First-principles data

## reactant complex of the gas-phase oxidative addition Ir(C2H4)(acac) + HI → IrH(C2H4)(acac)I, singlet; acac: acetylacetonate
ωB97X-D3(BJ) results
d(I–H) for the bond broken by the reaction: 1.62 angstrom
MBO of the I–H bond that breaks in the reaction: 0.93
d(Ir–I) for the bond formed by the reaction: 2.54 angstrom
Mayer bond order of the new Ir–I bond made by the reaction: 0.73
d(Ir–H) for the bond formed by the reaction: 3.33 angstrom
Mayer bond order of the new Ir–H bond made by the reaction: 0.03